Simulation summary

Zr2CrAu (Fm-3m, #225)
functional: PET-OMat-S (machine-learned potential)
cell volume per atom: 18.6 Å3/atom

MoCuAl2 (P4/mmm, #123)
functional: DFT-r2SCAN
cell volume per atom: 14.0 Å3/atom